Simulation summary

1. Si2CGe (R3m), point defect P_Ge, site fraction 1/7: DFT (PBE) density of states within about 0.4 eV of the Fermi energy 0.217 states/eV per atom